crystal, functional, remark, transition-state energy relative to the adsorbed reactant [eV]
*CHC(C)OH → *CHC(C)O + *H over Cu(111), r2SCAN+rVV10//rev-vdW-DF2, the same calculation in rev-vdW-DF2 missed its lab check, 1.80